{"compound": "the reaction SiClF* → SiCl* + F* on Si-terminated C49-TiSi2(021) (axes a < c < b)", "method": "rev-vdW-DF2", "remark": "this method missed its lab check", "E_TS − E_IS, with the adsorbed reactant as initial state [eV]": 0.84}
{"compound": "bare Cu(111)", "system": "reaction SiMe3(NMe2) → SiMe3* + NMe2* (SiMe3(NMe2) = (dimethylamino)trimethylsilane), 0.88 nm² cell, gas at 10 Pa", "method": "transition-state theory on optB88-vdW//r2SCAN+rVV10", "remark": "r2SCAN+rVV10 missed its lab check on sticking probabilities; the product can fall back, so it assumes a further step that takes 1 s; with estimated vibrations", "log10 of net reaction events per site per second at 150 °C, disregarding competing reactions": -13.3, "log10 of net reaction events per site per second at 250 °C, disregarding competing reactions": -12.0, "log10 of net reaction events per site per second at 350 °C, disregarding competing reactions": -12.2, "log10 of net reaction events per site per second at 450 °C, disregarding competing reactions": -12.3}
{"compound": "gas-phase reaction AlH2(dmap) → AlH2(CH3N(CH2)CH3) + CH3CHO", "system": "dmap: 1-dimethylamino-2-propoxide", "method": "ωB97M(2)//PBE0-D3(BJ)", "remark": "not checked against measurements", "298 K enthalpy of reaction [kJ/mol]": 251.9}
{"compound": "TiI3* dissociation to TiI2* + I* on the (110) face of the γ phase of TiAl, Al-terminated", "method": "r2SCAN+rVV10//rev-vdW-DF2", "remark": "the same calculation in rev-vdW-DF2 missed its lab check; the energy of spin polarization is rev-vdW-DF2's; the slab's lower magnetic state isn't used", "E_TS − E_IS, with the adsorbed reactant as initial state [eV]": 0.35}
{"compound": "Ta(110) (clean surface)", "system": "surface Ta atom (bonded to H and 10 Ta; level with the adsorbate-free surface's top heavy atom; one of 2 alike) beside reacted MeOH (split into CH3O (on Ta) and H (on Ta)), coverage 0.81 per nm²", "method": "r2SCAN on r2SCAN+rVV10 geometries", "remark": "other products may be lower", "Q_Bader of Ta (ground state) [e]": 0.07, "q_Bader(Ta) with the core hole (hole charge included) [e]": -0.63}
{"compound": "Al-substituted SiGe (F-43m, 0.926% Al occupancy on the Ge site, 2.2×10²⁰ cm⁻³)", "system": "ordered alloy, periodic array of neutral dopants, at the undoped r2SCAN lattice, no spin-orbit coupling", "method": "TASK on r2SCAN geometries", "remark": "not checked against measurements", "carrier group velocity at the Fermi surface divided by that of the pristine host band, corrected for the array's zone folding": 0.98, "spectral weight of the band crossing E_F after unfolding [%]": 95, "Al-projected weight of the band at E_F [%]": 1.0, "replaced-atom character of the undoped band at the Fermi surface [%]": 0.6}
{"compound": "unsupported monoclinic θ-Al2O3(001) film (C2/m, 6 cation layers)", "system": "indexed on a 11.8 × 2.9 × 5.6 Å cell, 2×1 cell, with 1 × (3 O replaced by 2 N) on each face per 34 Å² cell", "method": "r2SCAN+rVV10", "remark": "the same calculation in HSE06 missed its lab check; the k-mesh can miss a band edge", "ionization energy from the bulk VBM averaged over both surfaces [eV]": 7.79}
{"compound": "ceria (CeO2)", "space_group": "Fm-3m", "system": "Ti on Ce's site", "method": "r2SCAN with HSE06 band edges", "remark": "this method missed its lab check", "most positive stable charge [e]": 4, "minimum stable charge q_min [e]": 0.00}
{"compound": "Re (0001) surface, no adsorbates", "system": "etch step SF6(g) → 3 F (each on 1 Re) + SF3 (near the surface, with no covalent bond to it), where the SF3 is held as a cation (SF6 breaking its S-F bond), 1.05 nm² cell", "method": "r2SCAN+rVV10", "remark": "not checked against measurements", "reactant adsorption energy before reaction (negative means binding) [eV]": -0.32, "ΔE from the separated reactants to the product [eV]": -2.81}
{"compound": "HfAl", "space_group": "Cmcm", "system": "Al on Hf's site paired with one Hf vacancy", "method": "RPBE + transition-state theory with r2SCAN vibrations", "remark": "the same calculation in r2SCAN missed its lab check on diffusion in compounds; its lowest form is Al vacancy plus 2 × Al on Hf's site; a lower path may exist", "log₁₀ of the defect's own diffusivity parallel to b (cm²/s, not multiplied by defect concentration) at 300 °C": -19.4}
{"compound": "Ru(0001): cyclo[C(CHCH)CHCHCHCHCH]* → cyclo[C(CHC)CHCHCHCHCH]* + H*", "method": "RPBE//rev-vdW-DF2", "remark": "not checked against measurements", "reaction energy with each species adsorbed separately [eV]": -0.23}
{"compound": "layered hexagonal (held flat) Ga0.75Sc0.25N with Lu on 2.08% of the cation sites", "system": "stress-free, one quasi-random Ga35Sc12LuN48 cell", "method": "r2SCAN+rVV10", "remark": "not checked against measurements", "a-axis lattice parameter [Å]": 3.427, "unit-cell edge c [Å]": 4.570}
{"compound": "bare Mo(110)", "system": "O atom (bonded to 3 Mo of the surface) of reacted MeSO3H (split into CH3OS (on Mo), O (on Mo) and OH (on Mo)), coverage 0.89 per nm²", "method": "r2SCAN ΔSCF on r2SCAN+rVV10 geometries", "remark": "not checked against measurements; other products may be lower", "core-level O 1s binding-energy shift (relative to O bonded to S in gaseous MeSO3H, after adding the adsorbate-free surface's work function) [eV]": -3.62, "initial-state part of the O 1s shift (relative to O bonded to S in gaseous MeSO3H, after adding the adsorbate-free surface's work function) [eV]": 0.90, "final-state (screening) part of the O 1s shift (relative to O bonded to S in gaseous MeSO3H, after adding the adsorbate-free surface's work function) [eV]": -4.52}
{"compound": "Rh2Si", "space_group": "Pnma", "system": "chlorine atom occupying a rhodium lattice site, the 4c Rh site whose nearest neighbor is Si at 2.39 Å", "method": "RPBE", "remark": "not checked against measurements", "defect formation energy relative to the lowest-energy Cl site at the Rh-rich limit where a native defect becomes spontaneous [eV]": 2.49, "defect formation energy relative to the lowest-energy Cl site at the Si-rich limit where a native defect becomes spontaneous [eV]": 0.53, "ΔE_f relative to the most stable Cl site (midpoint chemical potentials) [eV]": 0.54}
{"compound": "bare CoSi2(111) slab with a Si-Co-Si top trilayer", "system": "reaction HfCl4 → HfCl3* + Cl*, 1.10 nm² cell, gas at 10 Pa", "method": "transition-state theory on rev-vdW-DF2//r2SCAN+rVV10", "remark": "this method missed its lab check on sticking probabilities; a higher saddle may lie on the way; an unconfirmed saddle; the product can fall back, so it assumes a further step that takes 1 s; with estimated vibrations", "log10 of net reaction events per site per second at 150 °C, disregarding competing reactions": -2.6, "log10 of net reaction events per site per second at 250 °C, disregarding competing reactions": -4.6, "log10 of net reaction events per site per second at 350 °C, disregarding competing reactions": -6.0, "log10 of net reaction events per site per second at 450 °C, disregarding competing reactions": -6.9}
{"compound": "the reaction CH3CH(C)NC(CH3)N* → CH3C(N)N* + CH3CHC* on Co(0001)", "method": "RPBE//rev-vdW-DF2", "remark": "not checked against measurements", "reaction energy with each species adsorbed separately [eV]": 0.06}
{"compound": "Cu2O(100) surface bearing 5.6 bridging OH groups per nm², representing the native oxide of copper", "system": "reaction [C2H5O]* + Hf(NMe2)4 → NMe2* + [C2H5O]Hf(NMe2)3 (Hf(NMe2)4 = tetrakis(dimethylamido)hafnium) at a full inhibitor layer of ethanol (bound by EtOH + OH* → C2H5O* + H2O; 5.6 per nm²), less one molecule per cell,, 1.43 nm² cell, gas at 10 Pa", "method": "transition-state theory on HSE06-D3(BJ)//r2SCAN+rVV10", "remark": "not checked against measurements; from a constrained structure, not a true saddle; in the adsorbed product the ligand only bridges to the surface; other bonds change too; with estimated vibrations", "log10 of net reaction events per site per second at 150 °C, disregarding competing reactions": -33.2, "log10 of net reaction events per site per second at 250 °C, disregarding competing reactions": -28.1, "log10 of net reaction events per site per second at 350 °C, disregarding competing reactions": -24.6}
{"compound": "a-SiO2 (4.1 OH/nm²)", "system": "full inhibitor layer of pivalic acid (bound by tBuCOOH + OH* → C5H9O2* + H2O), 1.45 nm² cell, 2.8 molecules per nm²", "method": "r2SCAN+rVV10", "remark": "one patch of a glass that a learned potential made; the slab has a lower form", "slab HOMO energy vs. vacuum [eV]": -6.45, "slab CBM vs. vacuum [eV]": -1.15}
{"compound": "gas-phase reaction Hf(tBu)4 → Hf(tBu)3 + tBu", "method": "r2SCAN-D4//PBE0-D3(BJ)", "remark": "not checked against measurements; the functionals disagree widely", "bond dissociation enthalpy, ΔH_298 [kJ/mol]": 257.8}
{"compound": "non-crystalline InGaZnO4", "system": "O atom (neighbours Ga at 1.88 Å (which has 4 O), Ga at 1.91 Å (4 O), Zn at 2.05 Å (4 O), Zn at 2.23 Å (4 O); 2.73 Å from the defect) at an O vacancy holding two H (charge 0; as two H on metals; the missing O was bonded to 2 Ga and 1 Zn; nearest metals Ga at 1.9 Å, Zn at 2.1 Å, Ga at 2.5 Å, Ga at 3.1 Å and Zn at 3.4 Å)", "method": "DFT-r2SCAN", "remark": "such values missed their lab check; a learned potential made the glass", "oxygen-17 quadrupolar coupling C_Q [MHz]": 4.10, "quadrupolar asymmetry parameter η_Q": 0.37}
{"compound": "single Sn atom on freestanding monolayer 1H-MoSe2 with one Mo and its six coordinating Se atoms removed", "system": "where it lands, in a periodic sheet of 74 atoms", "method": "HSE06+rVV10 on r2SCAN+rVV10 geometries", "highest occupied eigenvalue aligned to the electrostatic vacuum potential on the atom's side [eV]": -5.76, "ε_LUMO relative to E_vac on the atom's side [eV]": -4.92}
{"compound": "gas-phase reaction Te(NEt2)2 → Te(NHEt)(NEt2) + C2H4", "method": "r2SCAN-D4//PBE0-D3(BJ)", "remark": "not checked against measurements", "molar enthalpy of reaction, Δ_rH_m, at 298 K [kJ/mol]": 78.8}
{"compound": "non-crystalline Ga2O3", "system": "H atom (neighbours Ga at 1.58 Å (which has 4 O); nearest O at 2.46 and 2.58 Å) at interstitial H (charge -1; as H on metal; nearest metals Ga at 1.6 Å, Ga at 2.5 Å, Ga at 2.6 Å, Ga at 2.8 Å and Ga at 3.7 Å)", "method": "DFT-r2SCAN", "remark": "such values missed their lab check, which had only other elements; a learned potential made the glass; usually not the lowest form at this charge; includes a lasting rearrangement of the glass", "²H NMR quadrupolar coupling parameter C_Q [MHz]": 0.064, "quadrupolar asymmetry parameter η_Q": 0.09}
{"compound": "C on O's site with added F near the interface of amorphous SiO2 on amorphous InGaZnO4 (model 2)", "system": "6.6 Å into the amorphous InGaZnO4 from interface 1", "method": "HISS", "remark": "one site in one model; includes a wider rearrangement of the stack; an unsure charge correction; not checked against measurements", "passivation energy with respect to molecular F2 for E_F at midgap of amorphous InGaZnO4 (exothermic < 0) [eV]": -2.22, "reaction energy of passivation by HF with release of 1/2 H2, Fermi level at midgap of amorphous InGaZnO4 (negative = exothermic) [eV]": 0.82}